tetragonal ZnNiP [I4/mmm], constrained to the MgNiP lattice by MVS -> density of states N(E) averaged over approximately E_F ± 0.2 eV 0.268 states/eV per atom
TiCoAl2 [P4/mmm] by HSE06 -> density of states N(E) averaged over approximately E_F ± 0.2 eV 0.461 states/eV per atom, mean magnitude of the group velocity on the Fermi surface 4.648 10⁵ m/s
CuSn2 [Pnnm], on the lattice of AuSn2 by GGA-PBEsol -> density of states N(E) averaged over approximately E_F ± 0.2 eV 0.465 states/eV per atom
LaMoGeN [P4/nmm] by r²SCAN -> density of states N(E) averaged over approximately E_F ± 0.2 eV 0.317 states/eV per atom
Ir3In [Pm-3m], on the lattice of Pt3In by sX-LDA -> density of states N(E) averaged over approximately E_F ± 0.2 eV 0.655 states/eV per atom
LaAgZn2 [F-43m], on the lattice of ScAgZn2 by HSE06 -> density of states N(E) averaged over approximately E_F ± 0.2 eV 0.257 states/eV per atom, mean magnitude of the group velocity on the Fermi surface 6.223 10⁵ m/s
Heusler MgPd2In, constrained to the TiPd2In lattice by r²SCAN -> density of states N(E) averaged over approximately E_F ± 0.2 eV 0.355 states/eV per atom, mean magnitude of the group velocity on the Fermi surface 10.18 10⁵ m/s
rhombohedral NaPrSe2 [R-3m] by HSE06 -> density of states N(E) averaged over approximately E_F ± 0.2 eV 0.633 states/eV per atom, spin polarization ratio near the Fermi energy 100 %, maximum local spin moment 2.071 μ_B
hexagonal Be2Ta [P6/mmm], constrained to the Be2Zr lattice by r²SCAN -> density of states N(E) averaged over approximately E_F ± 0.2 eV 0.373 states/eV per atom, mean magnitude of the group velocity on the Fermi surface 5.276 10⁵ m/s, direction-averaged ω_p 4.655 eV, Drude plasma frequency for light polarized in the basal plane 3.683 eV, intraband plasma frequency ω_p (E ∥ c) 6.155 eV, ρ × λ (directional average) 12.94 10⁻¹⁶ Ω m²
trigonal TiW2RuN4 [P-3m1] by r2SCAN-L -> density of states N(E) averaged over approximately E_F ± 0.2 eV 0.658 states/eV per atom
tetragonal ScPt5Si [P4/mmm] by SOGGA -> density of states N(E) averaged over approximately E_F ± 0.2 eV 0.375 states/eV per atom
orthorhombic NbCr2Si [Ama2] by MS-PBEl -> density of states N(E) averaged over approximately E_F ± 0.2 eV 0.652 states/eV per atom
orthorhombic TiPS [Immm] by r²SCAN -> density of states N(E) averaged over approximately E_F ± 0.2 eV 0.169 states/eV per atom
tetragonal La3RuZn2 [P4/mmm], under biaxial strain of -0.8% in the (001) plane by GGA-PBEsol -> density of states N(E) averaged over approximately E_F ± 0.2 eV 1.055 states/eV per atom, elastic strain energy 0.377 meV per atom, mean in-plane stress σ_∥ (positive = tensile) -0.423 GPa
AlB2-type TiB2 [P6/mmm], (10-10) in-plane biaxial strain of +2.4%, no out-of-plane cell relaxation by LDA -> density of states N(E) averaged over approximately E_F ± 0.2 eV 0.145 states/eV per atom
tetragonal HfGeP [P4/nmm] by HISS -> density of states N(E) averaged over approximately E_F ± 0.2 eV 0.282 states/eV per atom
HfIrCu [Cmcm] by WC -> density of states N(E) averaged over approximately E_F ± 0.2 eV 0.574 states/eV per atom
V6Sn2O [Fm-3m] by r²SCAN -> density of states N(E) averaged over approximately E_F ± 0.2 eV 1.359 states/eV per atom
hexagonal Ni3InSn2 [P6/mmm], under biaxial strain of -1.5% in the (0001) plane by r²SCAN -> density of states N(E) averaged over approximately E_F ± 0.2 eV 0.373 states/eV per atom, elastic strain energy 6.553 meV per atom, mean in-plane stress σ_∥ (positive = tensile) -4.243 GPa
trigonal Sn3S2Te4 [P3m1] by vdW-DF3-opt2 -> density of states N(E) averaged over approximately E_F ± 0.2 eV 0.569 states/eV per atom
anti-CdI2-type Ti2O, under uniaxial strain of -1% in the [1-100] direction by LDA -> density of states N(E) averaged over approximately E_F ± 0.2 eV 0.362 states/eV per atom, mean magnitude of the group velocity on the Fermi surface 3.823 10⁵ m/s, elastic strain energy 1.022 meV per atom, tension-positive uniaxial stress -2.834 GPa
L12 TiRh3, under uniaxial strain of +1.5% in the [001] direction by rSCAN -> density of states N(E) averaged over approximately E_F ± 0.2 eV 0.879 states/eV per atom, mean magnitude of the group velocity on the Fermi surface 4.217 10⁵ m/s, elastic strain energy 2.448 meV per atom, tension-positive uniaxial stress 3.918 GPa
cubic BaFeO3 [Pm-3m], +1.2% biaxial strain in the (111) plane by r2SCAN+SOC -> density of states N(E) averaged over approximately E_F ± 0.2 eV 0.142 states/eV per atom, maximum local spin moment 3.472 μ_B, largest absolute orbital contribution to an atom's magnetic moment 0.015 μ_B
HfRuNiZn [Pmmm] by HSE06 -> density of states N(E) averaged over approximately E_F ± 0.2 eV 0.186 states/eV per atom, mean magnitude of the group velocity on the Fermi surface 4.927 10⁵ m/s
orthorhombic RuIr3 [Pmmm] by HISS -> density of states N(E) averaged over approximately E_F ± 0.2 eV 0.617 states/eV per atom, mean magnitude of the group velocity on the Fermi surface 7.517 10⁵ m/s
tetragonal CaMgZn2Al [I-4m2], under biaxial strain of -1.5% in the (001) plane by r2SCAN+D3(BJ)-ATM -> density of states N(E) averaged over approximately E_F ± 0.2 eV 0.466 states/eV per atom, mean in-plane stress σ_∥ (positive = tensile) -1.406 GPa
tetragonal La2Ru4ZnSn3 [P-4m2], constrained to the La2Ru4ZnGe3 lattice by HSE12s+SOC -> density of states N(E) averaged over approximately E_F ± 0.2 eV 0.324 states/eV per atom
Ru2CuNi [P4mm] by LDA -> density of states N(E) averaged over approximately E_F ± 0.2 eV 1.119 states/eV per atom, mean magnitude of the group velocity on the Fermi surface 3.411 10⁵ m/s
hexagonal Ru2Rh [P63/mmc] by WC -> density of states N(E) averaged over approximately E_F ± 0.2 eV 0.991 states/eV per atom
hexagonal LaCuPb [P63mc], constrained to the LaAgPb lattice by r²SCAN -> density of states N(E) averaged over approximately E_F ± 0.2 eV 0.168 states/eV per atom
NbVMn2 [Fm-3m], on the lattice of NbVMo2 by vdW-DF-C09 (remark: doubtful) -> density of states N(E) averaged over approximately E_F ± 0.2 eV 0.830 states/eV per atom, mean magnitude of the group velocity on the Fermi surface 2.779 10⁵ m/s, spin polarization ratio near the Fermi energy 22.94 %, maximum local spin moment 1.322 μ_B
cubic CaCdAl4 [F-43m] by WC -> density of states N(E) averaged over approximately E_F ± 0.2 eV 0.496 states/eV per atom